First-principles data

compound, space group, method, result
AgHg2BS4, Pmn21, r2SCAN, V_zz at the Hg nucleus -14.6 ×10²¹ V/m²; Hg-site field-gradient asymmetry parameter 1; absolute value of eQV_zz/h at the mercury nucleus 136 MHz; highest nuclear quadrupole resonance frequency of mercury 78.7 MHz
LaPt2In, P63/mmc, r2SCAN, V_zz at the Pt nucleus 4.56 ×10²¹ V/m²; Pt-site field-gradient asymmetry parameter 0.00
AuZr2, I4/mmm, r2SCAN, V_zz at the Au nucleus -22.1 ×10²¹ V/m²; Au-site field-gradient asymmetry parameter 0.00
BaPt3AuGa, P-6m2, r2SCAN, V_zz at the Pt nucleus -18.8 ×10²¹ V/m²; Pt-site field-gradient asymmetry parameter 0.45
Au3Pd3Hf2, R32, r2SCAN, V_zz at the Hf nucleus 0.85 ×10²¹ V/m²; Hf-site field-gradient asymmetry parameter 0.00; absolute value of eQV_zz/h at the hafnium nucleus 69.1 MHz; highest nuclear quadrupole resonance frequency of hafnium 14.8 MHz
GaAu2Ba, Pmmn, r2SCAN, V_zz at the Au nucleus 23.2 ×10²¹ V/m²; Au-site field-gradient asymmetry parameter 0.21
PuNCl, R-3m, r2SCAN+rVV10, V_zz at the N nucleus -0.75 ×10²¹ V/m²; N-site field-gradient asymmetry parameter 0.28; absolute value of eQV_zz/h at the nitrogen nucleus 0.371 MHz; highest nuclear quadrupole resonance frequency of nitrogen 0.304 MHz; V_zz at the Cl nucleus 2.51 ×10²¹ V/m²; Cl-site field-gradient asymmetry parameter 0.24
Ba4Pt3Au, Pmm2, r2SCAN, V_zz at the Au nucleus 19.9 ×10²¹ V/m²; Au-site field-gradient asymmetry parameter 0.39; absolute value of eQV_zz/h at the gold nucleus 263 MHz; highest nuclear quadrupole resonance frequency of gold 135 MHz
Ni3Pt, Pmm2, r2SCAN, V_zz at the Pt nucleus -8.88 ×10²¹ V/m²; Pt-site field-gradient asymmetry parameter 0.16
Y3Mg3PtAu2, P-62m, r2SCAN, V_zz at the Pt nucleus 4.56 ×10²¹ V/m²; Pt-site field-gradient asymmetry parameter 0.00; V_zz at the Au nucleus 10.7 ×10²¹ V/m²; Au-site field-gradient asymmetry parameter 0.00; absolute value of eQV_zz/h at the gold nucleus 141 MHz; highest nuclear quadrupole resonance frequency of gold 70.5 MHz
IrCrV14, Cmmm, r2SCAN, V_zz at the Ir nucleus 3.13 ×10²¹ V/m²; Ir-site field-gradient asymmetry parameter 0.89
Rb2Au2ThSe4, C2/m, r2SCAN+rVV10, V_zz at the Au nucleus 19.4 ×10²¹ V/m²; Au-site field-gradient asymmetry parameter 0.09
CuPtPdNi, I-4m2, r2SCAN, V_zz at the Pt nucleus 4.72 ×10²¹ V/m²; Pt-site field-gradient asymmetry parameter 0.00
ScAuSrTe3, Pnma, r2SCAN+rVV10, V_zz at the Au nucleus -5.92 ×10²¹ V/m²; Au-site field-gradient asymmetry parameter 0.00
Au2NaRbSe2, Amm2, r2SCAN+rVV10, V_zz at the Au nucleus -45.6 ×10²¹ V/m²; Au-site field-gradient asymmetry parameter 0.04; absolute value of eQV_zz/h at the gold nucleus 604 MHz; highest nuclear quadrupole resonance frequency of gold 302 MHz
IrCl4F6, P21/c, r2SCAN+rVV10, V_zz at the Ir nucleus -6.56 ×10²¹ V/m²; Ir-site field-gradient asymmetry parameter 0.42; absolute value of eQV_zz/h at the iridium nucleus 129 MHz; highest nuclear quadrupole resonance frequency of iridium 66.6 MHz
KOs2O8, P-1, r2SCAN+rVV10, V_zz at the Os nucleus -8.70 ×10²¹ V/m²; Os-site field-gradient asymmetry parameter 0.36
Ir4YSi2, P42/mnm, r2SCAN, V_zz at the Ir nucleus -14.7 ×10²¹ V/m²; Ir-site field-gradient asymmetry parameter 0.40; absolute value of eQV_zz/h at the iridium nucleus 291 MHz; highest nuclear quadrupole resonance frequency of iridium 149 MHz
Al2PtPd8, C2/m, r2SCAN, V_zz at the Pt nucleus -2.85 ×10²¹ V/m²; Pt-site field-gradient asymmetry parameter 0.37
TaPt9Ga2, P4/mmm, r2SCAN, V_zz at the Ta nucleus 0.25 ×10²¹ V/m²; absolute value of eQV_zz/h at the tantalum nucleus 19.2 MHz; highest nuclear quadrupole resonance frequency of tantalum 4.11 MHz
AuAg4Pd, C2/m, r2SCAN, V_zz at the Au nucleus -8.44 ×10²¹ V/m²; Au-site field-gradient asymmetry parameter 0.19
InIrCe, P-62m, r2SCAN, V_zz at the In nucleus 3.36 ×10²¹ V/m²; In-site field-gradient asymmetry parameter 0.02; absolute value of eQV_zz/h at the indium nucleus 62.8 MHz; highest nuclear quadrupole resonance frequency of indium 10.5 MHz
PdPtBi4, P21/c, r2SCAN+rVV10, V_zz at the Pd nucleus -0.83 ×10²¹ V/m²; Pd-site field-gradient asymmetry parameter 0.61; absolute value of eQV_zz/h at the palladium nucleus 13.3 MHz; highest nuclear quadrupole resonance frequency of palladium 3.76 MHz; V_zz at the Pt nucleus -2.87 ×10²¹ V/m²; Pt-site field-gradient asymmetry parameter 0.57
ZnAuV4C2, P-6m2, r2SCAN, V_zz at the C nucleus 0.11 ×10²¹ V/m²
Ga3Pt2IrLa3, P-62m, r2SCAN, V_zz at the Ir nucleus -20.8 ×10²¹ V/m²; Ir-site field-gradient asymmetry parameter 0.00
SnAuF6, P-1, r2SCAN+rVV10, V_zz at the Au nucleus -27.3 ×10²¹ V/m²; Au-site field-gradient asymmetry parameter 0.04; absolute value of eQV_zz/h at the gold nucleus 361 MHz; highest nuclear quadrupole resonance frequency of gold 181 MHz
Sn2PtIr, P-3m1, r2SCAN, V_zz at the Ir nucleus -24.5 ×10²¹ V/m²; Ir-site field-gradient asymmetry parameter 0.00; absolute value of eQV_zz/h at the iridium nucleus 483 MHz; highest nuclear quadrupole resonance frequency of iridium 242 MHz; V_zz at the Pt nucleus -30.2 ×10²¹ V/m²; Pt-site field-gradient asymmetry parameter 0.00
AuPtLaCa, Amm2, r2SCAN, V_zz at the Pt nucleus -20.9 ×10²¹ V/m²; Pt-site field-gradient asymmetry parameter 0.76; V_zz at the Au nucleus -8.55 ×10²¹ V/m²; Au-site field-gradient asymmetry parameter 0.57
IrNi5Zr2, Pbam, r2SCAN, V_zz at the Ir nucleus -15.7 ×10²¹ V/m²; Ir-site field-gradient asymmetry parameter 0.20
CoPd3, P63/mmc, r2SCAN, V_zz at the Co nucleus 0.56 ×10²¹ V/m²; Co-site field-gradient asymmetry parameter 0.59; absolute value of eQV_zz/h at the cobalt nucleus 5.69 MHz; highest nuclear quadrupole resonance frequency of cobalt 1.18 MHz; V_zz at the Pd nucleus 1.16 ×10²¹ V/m²; Pd-site field-gradient asymmetry parameter 0.77
FrNaHgTe2, Cmme, r2SCAN+rVV10, V_zz at the Hg nucleus -65.8 ×10²¹ V/m²; Hg-site field-gradient asymmetry parameter 0.07; absolute value of eQV_zz/h at the mercury nucleus 616 MHz; highest nuclear quadrupole resonance frequency of mercury 308 MHz
AuGe2, Pnnm, r2SCAN, V_zz at the Au nucleus 20.4 ×10²¹ V/m²; Au-site field-gradient asymmetry parameter 0.56; absolute value of eQV_zz/h at the gold nucleus 269 MHz; highest nuclear quadrupole resonance frequency of gold 142 MHz